First-principles data

We ran HSE06 on r2SCAN geometries on an O atom (bonded to 3 In and 1 Zn; 2.49 Å from the defect) at interstitial H (charge -1; as H on metal; nearest metals Zn at 1.8 Å, In at 1.9 Å, In at 2.3 Å, Zn at 2.8 Å and Zn at 3.2 Å) in amorphous In-Zn mixed oxide with a molar In-to-Zn ratio of 1:2 (remark: such values missed their lab check; a learned potential made the glass; usually not the lowest form at this charge; includes a lasting rearrangement of the glass; the sign means little, as η is near 1) and found that its ¹⁷O quadrupole coupling constant (C_Q) is 1.80 MHz.
When an O atom (bonded to 1 In and 3 Zn at 1.93 to 2.25 Å) in amorphous In-Zn mixed oxide with a molar In-to-Zn ratio of 1:3 (defect-free, quenched sample 7) is calculated with r2SCAN with semicore states (remark: such values missed their lab check; a learned potential made the glass), the ¹⁷O quadrupole coupling constant (C_Q) is -0.68 MHz.
When an O atom (bonded to 2 In and 1 Ga; 1.58 Å from the defect) at interstitial H (charge +1; as a hydroxyl; nearest metals Zn at 2.4 Å, Zn at 2.4 Å, In at 2.6 Å, Ga at 2.7 Å and In at 2.9 Å) in amorphous In-Ga-Zn-O (In:Ga:Zn = 5:1:6) is calculated with HSE06 on r2SCAN geometries (remark: such values missed their lab check; a learned potential made the glass), the ¹⁷O quadrupole coupling constant (C_Q) is 3.20 MHz.
We ran LAK on r2SCAN geometries on an O atom (bonded to 1 Ga and 2 Zn at 1.81 to 1.93 Å) in amorphous In-Ga-Zn oxide (In:Ga:Zn = 1:1:4) (defect-free, quenched sample 6) (remark: such values missed their lab check; a learned potential made the glass) and found that its ¹⁷O quadrupole coupling constant (C_Q) is 4.92 MHz.